| compound | space group | system | theory | remark | result |
|---|---|---|---|---|---|
| O diffusion along the Σ5 (210)[001] symmetric tilt grain boundary in fcc Au | - | - | GGA-PBEsol | the same calculation in r2SCAN missed its lab check | activation energy for migration of interstitial O along [001] 0.25 eV; activation energy for migration of interstitial O along [1-20] 0.32 eV |
| Hf1 O4 Zr1 | #7 | La-on-Hf substitution, total magnetic moment 2 μB for q = +1 and 1 μB for q = 0 | HISS | the same atoms are lower as another defect; the host itself traps this carrier about as well; this method missed its lab check | (0/+) thermodynamic transition level above the valence band edge 1.07 eV; (0/+) thermodynamic transition level below the conduction band edge 5.43 eV |
| reaction Co(EtCp)2(g) + 5/3 (CH3)2NNH2(g) → Co(s) + 7 C2H4(g) + 10/3 HCN(g) | - | - | ωB97M(2) with measured sublimation enthalpies | the same calculation in ωB97M-V missed its lab check | ΔH_r at 298 K 6.72 eV |
| H2SO4-facilitated splitting of the Si–N linkage of SiF3-NHSiH3 (a molecular model of silicon nitride) by water in aqueous media | - | associative reaction path, 1 M etchant as a preformed complex, 3 added explicit waters | ωB97M-V/C-PCM//B3LYP-D4 | this method missed its lab check; the change with temperature is unreliable; rough, as its top isn't a saddle; ωB97M-V's Si-N barriers are far below those from measured etch rates | log10(k_Eyring/s⁻¹) per bond at 80 °C with 1 mol/L pre-associated etchant 3.6; log10(k_Eyring/s⁻¹) per bond at 160 °C with 1 mol/L pre-associated etchant 3.4 |
| α-cristobalite SiO2(101) with a surface NH2 density of 4.9 nm⁻² | - | band of the rock of NH2 bonded to Si (mixed with the motion of the slab's own bonds; Si-N stretch of NH2 bonded to Si; 4 modes per cell) at the reacting site after the step N-H* + HfCl4 → N-HfCl3* + HCl, cell covering 1.6 square nanometres | GGA-PBEsol | such values missed their lab check in r2SCAN+rVV10; one of several forms of this termination; the product may have lower forms | intensity-weighted harmonic frequency ΣI_iω_i/ΣI_i 884 cm-1 |
| the reaction N2O* → N2* + O* on Mo(110) precovered with 8.9 Cl per nm² | - | 1.12 nm² cell | optB88-vdW//rev-vdW-DF2 | the same calculation in rev-vdW-DF2 missed its lab check on clean surfaces' barriers; the layer rearranges into a higher form than its reference, and a lower one may exist; the barrier may be far too high, as the path may not begin at the reactant's lowest pose | E_TS − E(separately adsorbed products) 3.36 eV |
| Al-segregated Ru(0001)/3C-SiC(111) coincidence interface, Si-terminated | - | solute coverage 1 atom per 0.76 nm², 4:3 coincidence cell, 30° rotation, SiC strained 1.4% and 1.4% | r²SCAN | not checked against measurements; an idealized interface, with no sites tried inside the SiC | solute segregation energy to the lowest-energy site from a substitutional site in bulk Ru (negative if bound) -0.60 eV |
| amorphous mixed oxide of indium, gallium and zinc in the atomic proportions 10:1:1 | - | In atom (bonded to 6 O; 2.06 Å from the defect) at an O vacancy (charge +2; the missing O was bonded to 4 In; nearest metals In at 2.1 Å, In at 2.2 Å, In at 2.5 Å, In at 2.7 Å and In at 3.0 Å) | HSE06 on r2SCAN geometries | such values missed their lab check, which had only other elements; a learned potential made the glass; includes a lasting rearrangement of the glass | ¹¹⁵In NQCC (C_Q) 130 MHz |
| metathesis reaction GeH4 + AlI3 → GeH3I + AlHI2 in the gas phase | - | - | ωB97M-V//ωB97X-D3(BJ) | - | Eckart tunnelling factor κ at 100 °C for the highest TS 1; Eckart tunnelling factor κ at 200 °C for the highest TS 1; Eckart tunnelling factor κ at 300 °C for the highest TS 1; Eckart tunnelling factor κ at 400 °C for the highest TS 1 |
| amorphous oxide of Ga and Zn in the atomic ratio 1:1 | - | Ga atom (bonded to 6 O; 2.73 Å from the defect) at interstitial H (charge +1; as a hydroxyl; nearest metals Ga at 2.3 Å, Ga at 2.3 Å, Zn at 2.4 Å, Ga at 2.7 Å and Zn at 3.0 Å) | r²SCAN | such values missed their lab check; a learned potential made the glass; includes a lasting rearrangement of the glass | NQCC C_Q for Ga-71 10.0 MHz; η_Q 0.32 |
| 2H-MoSe2 | - | Be-on-Mo substitution, Δμ_i = 0 for all elements, relative to the elemental phases | HSE06 | a hybrid suits this metal reservoir poorly; not checked against measurements | midgap formation energy 3.99 eV; q minimizing the formation energy E_f(q) at E_F = E_g/2 above the VBM -1 e; formation energy E_f of the defect with charge 0 for a Fermi level at the top of the valence band 4.45 eV; formation energy E_f of the defect with charge -1 for a Fermi level at the top of the valence band 4.70 eV; formation energy E_f of the defect with charge -2 for a Fermi level at the top of the valence band 5.74 eV |
| TS of Al–N bond cleavage by OH⁻ in water, for the AlF2(H2O)–NHAl(OH)2(H2O) cluster model of AlN | - | 3 further explicit waters, etchant at 1 mol/L, hydrolysis; at this point: Al-N breaks | B3LYP-D4/C-PCM | - | aluminum–nitrogen separation along the bond to the leaving group 3.066 Å; magnitude of the imaginary frequency ν‡ 84 cm-1 |
| Ru | #194 | defect pair of aluminum and off-center chlorine, each replacing one ruthenium atom,, 2.88 Å pair in a 96-site cell, parent sites 2.71 Å apart, 1 host atom common to both first shells, Cl–Ru coordination number 3 | r²SCAN | this method missed its lab check on indium's pairs in Cu and Ag; may include binding to the vacancy beside Cl; the interaction reaches far, so further shells and periodic images may matter | binding energy E_b (positive values indicate an attractive interaction) 0.128 eV |
| TiN | Fm-3m | Sn on N's site, rich limits set by the pure elements or spontaneous vacancies, ignoring other compounds | optB86b-vdW on r2SCAN geometries | not checked against measurements | Sn impurity formation energy in the Ti-rich limit, referenced to bulk Sn 8.34 eV; Sn impurity formation energy in the N-rich limit, referenced to bulk Sn 10.86 eV |
| Mg1 O2 Zn1 | #26 | As-on-Mg substitution, ordered alloy | G0W0@r2SCAN + r2SCAN relaxation energies | an unsure finite-size correction; the host's gap may be too narrow; not converged with the cell's size; not checked against measurements | (+/3+) thermodynamic transition level above the valence band edge 2.15 eV |
| clean Ta(110) | - | C atom (bonded to H and 2 C, and to 2 Ta of the surface) of intact adsorbed acetylacetone (enol), adsorbate coverage of 0.81 per nm² | RPBE ΔSCF on r2SCAN+rVV10 geometries | not checked against measurements | core-level C 1s binding-energy shift (relative to C bonded to H and 2 C in gaseous Hacac, after adding the adsorbate-free surface's work function) -1.11 eV |
| the aqueous cleavage of the Si-N bond of Si(NH2)3-NH2 (a cluster model of silicon nitride) by HF with H3PO4 | - | 3 further explicit waters, etchant at 1 mol/L, its parts already together, an alternative to the lowest path found, associative path | PBE0-D3(BJ)/SMD//B3LYP-D4 | this method missed its lab check; rough, as a constrained structure stands in for a saddle; ωB97M-V's Si-N barriers are far below those from measured etch rates | maximum Gibbs energy rise from the reactants or any minimum to a later transition state at 25 °C 40.1 kJ mol⁻¹ |
| an α-In2Se3-type monolayer of GaInSSe2 (Se-Ga-S-In-Se from the bottom) | - | the polar form is the one with its fourfold metal below, in the reversed form with its fourfold metal above, on the polar form's lattice | GGA-PBEsol | not checked against measurements | energy of the valence band top measured from the vacuum level above -5.348 eV; E_CBM − E_vac (top side) -3.927 eV |
| sapphire (Al2O3) | - | Nb-on-Al substitution, charge 0, spin 1, about C3 symmetry, nucleus: Al with 6 O at 1.84 to 2.00 Å, 3.49 Å from the atom with the most spin, mean of 3 alike | PBEsol on HSE06 geometries | the isotropic part lacks core polarization | ²⁷Al Fermi contact coupling A_iso 10.2 MHz; ²⁷Al anisotropic hyperfine constant b (A∥ = a + 2b) 0.79 MHz |
| vapor-phase protonolysis of Ti(N(CH3)2)4 with H2O2, yielding Ti(N(CH3)2)3(OOH) + HN(CH3)2 | - | - | r2SCAN-D4//ωB97X-D3(BJ) | the same calculation in ωB97M-V missed its lab check on activation energies; part of the path wasn't followed, so the barrier may be higher | ΔH‡(298 K) relative to separated reactants on the singlet surface -37.1 kJ mol⁻¹ |
| monoclinic HfO2 | - | Hf-site vacancy next to an O-site vacancy, O site surrounded by 3 Hf atoms averaging 2.08 Å away, m_tot(q = -1) = 1 μB, m_tot(q = -2) = 0 μB | DD-r2SCAN | one charge is never the lowest (negative U); the carrier changes its orbital on the way; the host also self-traps holes; such barriers missed their lab check, and real ones can be far lower | activation barrier for capture of a hole at charge -2, Marcus model 0.03 eV |
| gaseous In(MeCp) | - | name: (methylcyclopentadienyl)indium | G0W0@ωB97X-D3(BJ)//ωB97X-D3(BJ) | not checked against measurements | binding energy of occupied level 8, counted from the highest, with levels of like energy grouped 14.5 eV; binding energy of occupied level 9, counted from the highest, with levels of like energy grouped 14.5 eV; binding energy of occupied level 10, counted from the highest, with levels of like energy grouped 16.4 eV; binding energy of occupied level 11, counted from the highest, with levels of like energy grouped 17.3 eV; binding energy of occupied level 12, counted from the highest, with levels of like energy grouped 17.8 eV; binding energy of occupied level 13, counted from the highest, with levels of like energy grouped 21.0 eV |
| Si-O bond breaking by HF(aq) in SiO2 modeled as a Si(OH)2F-OSiH3 cluster | - | 4 added explicit waters, c(etchant) = 1 mol/L, along the associative path | DLPNO-CCSD(T)/CBS//B3LYP-D4 plus ωB97M-V/SMD solvation | this method missed its lab check; in ωB97M-V/SMD it lies below a neighboring minimum, so is no barrier from that side | G(TS3, Si-O breaking) − ΣG(isolated reactants) at 25 °C 38.5 kJ mol⁻¹ |
| reaction MoO2F2 + (CH3)3CNH2 → MoO2((CH3)3CNH)F + HF in the gas phase | - | - | transition-state theory with Eckart tunneling on PW6B95-D3(BJ)//ωB97X-D3(BJ) | the same calculation in ωB97M-V missed its lab check on rates | log10 of the bimolecular rate constant in cm³/(molecule·s) at 100 °C (high-pressure limit) -18.6; log10 of the bimolecular rate constant in cm³/(molecule·s) at 200 °C (high-pressure limit) -17.9; log10 of the bimolecular rate constant in cm³/(molecule·s) at 300 °C (high-pressure limit) -17.4; log10 of the bimolecular rate constant in cm³/(molecule·s) at 400 °C (high-pressure limit) -17.1 |
| solid Mo(C9H14N2)(CO)5 (C9H14N2 has SMILES C=CCN1[C-]=[N+](CC=C)CC1) | - | molecular crystal, space group P21/c, Z = 4 in the primitive cell, hypothetical structure based on the W analogue | PBE0-D4//rev-vdW-DF2 | the same calculation in rev-vdW-DF2 missed its lab check on differences between like compounds | sublimation energy at 0 K without ZPE 115.9 kJ mol⁻¹; ΔH_sub(298 K) 110.6 kJ mol⁻¹; ΔE_disp (D4 part of the static sublimation energy) 121.2 kJ mol⁻¹ |
| gas-phase reaction Si(OCH3)3(CH2CH2CH3) + cyclo[NHSiH2NHSiH2] → Si(OCH3)2(CH2CH2CH3)(NHSiH2NHSiH2OCH3) | - | second reactant: a molecular model of a silazane ring of two Si; surface modeled: silicon nitride | transition-state theory with Eckart tunneling on ωB97M-V//ωB97X-D3(BJ) | not checked against measurements; a structure keeps a stray imaginary mode; a lower saddle may exist | log10 of the bimolecular rate constant in cm³/(molecule·s) at 100 °C (high-pressure limit) -20.5; log10 of the bimolecular rate constant in cm³/(molecule·s) at 200 °C (high-pressure limit) -19.8; log10 of the bimolecular rate constant in cm³/(molecule·s) at 300 °C (high-pressure limit) -19.3; log10 of the bimolecular rate constant in cm³/(molecule·s) at 400 °C (high-pressure limit) -19.0 |
| gas-phase dissociative ionization e⁻ + TeH(hmds) → Te(hmds)⁺ + H + 2 e⁻ | - | hmds: bis(trimethylsilyl)amido | B2GP-PLYP-D3(BJ)//ωB97X-D3(BJ) | not checked against measurements | 0 K thermochemical threshold energy 9.62 eV |
| gaseous WBr | - | name: tungsten monobromide | G0W0@ωB97X-D3(BJ)//ωB97X-D3(BJ) | not checked against measurements | binding energy of occupied level 1, counted from the highest, with levels of like energy grouped 8.1 eV; binding energy of occupied level 2, counted from the highest, with levels of like energy grouped 8.6 eV; binding energy of occupied level 3, counted from the highest, with levels of like energy grouped 8.9 eV; binding energy of occupied level 4, counted from the highest, with levels of like energy grouped 10.4 eV; binding energy of occupied level 5, counted from the highest, with levels of like energy grouped 11.0 eV; binding energy of occupied level 6, counted from the highest, with levels of like energy grouped 11.6 eV |
| amorphous oxide of Ga and Zn in the atomic ratio 2:1 | - | O atom (bonded to 3 Ga; 3.97 Å from the defect) at an O vacancy holding one H (charge +1; as H on metal; the missing O was bonded to 2 Ga and 1 Zn; nearest metals Ga at 1.9 Å, Zn at 2.0 Å, Ga at 2.5 Å, Ga at 2.5 Å and Zn at 3.5 Å) | LAK on r2SCAN geometries | such values missed their lab check; a learned potential made the glass; includes a lasting rearrangement of the glass | C_Q(¹⁷O) 5.55 MHz |
| co-substituted antipolar Pbca-ZrO2 with Y at a cation fraction of 3.12% and Cl at an anion fraction of 1.56% | - | relaxed lattice parameters and positions (zero stress), one Zr31YO63Cl SQS, no configurational averaging | LDA | not checked against measurements | energy referenced to the polar Pca21 structure -15.1 meV per formula unit |
| otherwise H-saturated Ge(110) | - | reaction SiH2CH3* + H* → SiH2* + CH4(g) (elimination from an adsorbed fragment; the group's CH3 leaves with the other site's H) at two bonded surface atoms (Ge-SiH2CH3 and Ge-H), cell cross-section 1.36 nm² parallel to the surface | r2SCAN+rVV10 | not checked against measurements; other bonds change too | reaction energy with products at infinite separation 1.42 eV; reaction energy to the adsorbed products, before desorption 1.30 eV; ΔE_des of the gaseous product 0.12 eV |
| SnF4(001) | - | reaction Sn* + 4 F* + H2O(g) → Sn vacancy + SnF3(OH)(g) + HF(g) at a top Sn atom (originally bonded to 6 F), 1.65 nm² cell | r2SCAN+rVV10 | this method missed its lab check on which materials etch | ΔE_overall per atom removed 4.78 eV |